First-principles data

Task: estimate the DFT (PBEsol) result for MnFe3Co2Ni4 (Pmm2) (remark: doubtful).
Answer: calculated density 9.031 g/cm3, avg. NN distance r_NN 2.426 angstrom, a-axis length 2.443 angstrom, cell parameter along the b axis 3.533 angstrom, lattice parameter c 12.25 angstrom and avg. distance from Fe to its 12 NNs 2.469 angstrom